La2 O6 Ru1 Y1 (#14) | r2SCAN | shear modulus G 56 GPa | E 152 GPa
Ca2Fe6O11 (R-3m) | r2SCAN | shear modulus G 28 GPa | E 76 GPa
N2 W1 (#187) | r2SCAN | shear modulus G 241 GPa | E 597 GPa
B2 O4 V1 (#15) | r2SCAN+U | shear modulus G 132 GPa | E 325 GPa